{"compound": "bulk SiGe (F-43m) in which 1.56% of the germanium sites are occupied by gallium (impurity density 3.7×10²⁰ cm⁻³)", "system": "ordered alloy, periodic array of neutral dopants, at the undoped r2SCAN lattice, no spin-orbit coupling", "method": "r²SCAN", "remark": "not checked against measurements", "free-hole density normalized to the dopant density (p/N_dop)": 1}
{"compound": "MeSH adsorbed on amorphous SiO2 with 4.1 F per nm²", "system": "coverage 0.69 per nm², intact", "method": "r2SCAN+rVV10", "remark": "one small patch, and a learned potential made the glass; the surface is metastable, as it has a lower form", "distortion energy of the surface on adsorption [eV]": 0.02, "deformation energy of the adsorbate [eV]": 0.00, "interaction energy (E_int) of the distorted fragments, adsorbate and surface [eV]": -0.39, "nonlocal dispersion contribution to the adsorption energy [eV]": -0.22, "ΔZPE_ads [eV]": 0.03, "highest adsorbate harmonic frequency [1/cm]": 3142}